unsupported 8-cation-layer (110) slab cleaved from ferroelectric o-HfO2 (Pca21), polar direction c, strained +3% along both in-plane directions, no surface passivation by one-shot HSE06 on r²SCAN+rVV10 orbitals and geometries (remark: this method missed its lab check; the k-mesh can miss a band edge) => ionisation energy (from the bulk band edge, mean of both faces) 6.99 eV
vacuum-separated ZrO2 (111) slab containing 5 cation layers and constructed from the monoclinic structure (space group P21/c), clean slab with optimized in-plane lattice vectors, areas as cleaved by one-shot HSE06 on r²SCAN+rVV10 orbitals and geometries (remark: this method missed its lab check; the k-mesh can miss a band edge) => ionisation energy (from the bulk band edge, mean of both faces) 7.92 eV
a free-standing (010) film of 4 cation layers cut from non-polar orthorhombic (Pbcn) Hf0.5Zr0.5O2, indexed on a 4.9 × 5.7 × 5.2 Å cell, Hf and Zr in alternate planes, bare by one-shot HSE06 on r²SCAN+rVV10 orbitals and geometries (remark: not checked against measurements; the k-mesh can miss a band edge) => ionisation energy (face with the higher vacuum level) 8.04 eV, ionisation energy (face with the lower vacuum level) 7.88 eV, electron affinity (face with the higher vacuum level) 2.52 eV, electron affinity (face with the lower vacuum level) 2.36 eV, calculated band gap (counting any surface states) 5.52 eV